Calculated properties

InGaZnO4 (amorphous, quench rate = 270 K/ps), O atom (bonded to 2 In and 1 Zn at 1.87 to 2.10 Å), defect-free, quenched sample 4
functional: r2SCAN
remark: such values missed their lab check; a learned potential made the glass
¹⁷O C_Q: 3.57 MHz
η_Q: 0.20

non-crystalline In–Ga–Zn oxide with [In]:[Ga]:[Zn] = 3:1:1, O atom (of a hydroxyl; neighbours Zn at 1.95 Å (which has 4 O), Zn at 2.03 Å (4 O), In at 2.18 Å (5 O); H at 0.969 Å; 0.97 Å from the defect) at interstitial H (charge -1; as a hydroxyl; nearest metals Zn at 2.3 Å, Zn at 2.5 Å, In at 2.5 Å, In at 2.8 Å and Ga at 3.0 Å)
functional: r2SCAN
remark: such values missed their lab check; a learned potential made the glass; metals trap two of the electrons, and in HSE06 such forms are almost never as stable as charge +1; includes a lasting rearrangement of the glass
¹⁷O C_Q: -6.22 MHz
η_Q: 0.17

non-crystalline In–Ga–Zn oxide with [In]:[Ga]:[Zn] = 2:1:2, O atom (bonded to 3 In and 1 Zn; 3.11 Å from the defect) at an O vacancy (charge 0; the missing O was bonded to 3 In; nearest metals In at 1.8 Å, In at 1.9 Å, In at 2.5 Å, In at 3.2 Å and Zn at 3.5 Å)
functional: LAK on r2SCAN geometries
remark: such values missed their lab check; a learned potential made the glass
¹⁷O C_Q: 1.55 MHz

amorphous In-Zn-O with In:Zn = 1:1, O atom (bonded to 1 In and 3 Zn; 2.36 Å from the defect) at interstitial H (charge +1; as a hydroxyl; nearest metals Zn at 2.3 Å, Zn at 2.5 Å, In at 2.6 Å, Zn at 2.9 Å and In at 2.9 Å)
functional: HSE06 on r2SCAN geometries
remark: such values missed their lab check; a learned potential made the glass
¹⁷O C_Q: -1.25 MHz

non-crystalline In–Ga–Zn oxide with [In]:[Ga]:[Zn] = 4:1:1, O atom (bonded to 3 In and 1 Ga; 2.71 Å from the defect) at an O vacancy holding two H (charge +2; as one H on metal and a hydroxyl; the missing O was bonded to 2 In, 1 Ga and 1 Zn; nearest metals In at 1.6 Å, Ga at 2.4 Å, In at 2.5 Å, Zn at 2.8 Å and In at 3.7 Å)
functional: r2SCAN
remark: such values missed their lab check; a learned potential made the glass
¹⁷O C_Q: 2.53 MHz
η_Q: 0.82

non-crystalline In–Ga–Zn oxide with [In]:[Ga]:[Zn] = 3:1:2, O atom (bonded to 1 In and 2 Ga; 2.71 Å from the defect) at interstitial H (charge +1; as a hydroxyl; nearest metals Zn at 2.5 Å, Ga at 2.5 Å, In at 2.6 Å, In at 2.8 Å and In at 2.9 Å)
functional: r2SCAN
remark: such values missed their lab check; a learned potential made the glass
¹⁷O C_Q: 5.23 MHz
η_Q: 0.44